Q: What does r2SCAN give for tetragonal Mg₂TiVIr₂Zn₂ [P4̄m2]?
A: The compression modulus is 155 GPa.

Task: estimate the HISS result for monoclinic MnCoPd₂Ni₂ [P2/m] (+1.5% uniaxial strain along [010], other dimensions held) (remark: doubtful: it relaxed to a cell whose proportions differ from the given one's by over 8%).
Answer: calculated E_g 0.00 eV

Q: What does SevenNet-l3i5 (machine-learned potential) give for hexagonal Ti₂PtPdGa₂ [P6̄m2]?
A: The second-order elastic constant C44 is 20.98 GPa, the Poisson's ratio (Hill) is 0.420, the v_L (polycrystal) is 4.493 km s⁻¹, the speed of sound (shear waves, polycrystal) is 1.664 km s⁻¹ and the Debye temperature derived from elastic moduli is 225.5 K.

Q: What does PET-OMAD-S (machine-learned potential) give for MgCdSn2Sb4 [I-4] (remark: without LO-TO splitting)?
A: The highest optical phonon frequency at Γ is 257 cm^-1.